Simulation summary

Within r2SCAN+rVV10, a T-phase (P42/nmc) ZrO2 (101) film with 6 layers of metal ions and vacuum on both sides (3.6 × 3.6 × 5.2 Å cell setting, bare surfaces, 2 Zr replaced by Sc in the 2nd cation layer and 1 O removed from the slab per 45 Å² cell) (remark: not checked against measurements; the doped film is only metastable) is found to have a mean effective coordination number (ECoN) of Sc of 6.55, an average Sc–ligand distance in the first coordination shell of 2.187 Å, a mean Bader charge q_B of scandium of 2.14 e, a smallest scandium–scandium spacing of 3.63 Å, a minimum distance r_min from Sc to the O vacancy site of 4.13 Å and an average change in host bond vectors far from the dopant sites of 0.02 Å.